At the HSE level, an O vacancy near the interface of SiO2 on the polar faces of GaN (1.2 Å into the amorphous SiO2 from interface 1, the Ga face, (0001), of GaN against SiO2, at a site bonded to 1 Ga + 1 Si) (remark: one site in one model; a metastable level; this method missed its lab check) shows an optical (vertical) defect level for charge +1 → +2, referenced to the valence band edge of GaN of 1.33 eV, a structural relaxation energy after vertical charging, q = +1 to q = +2 of 1.29 eV and a mass-weighted distortion ΔQ (+2/+1) of 4.2 amu^½ Å.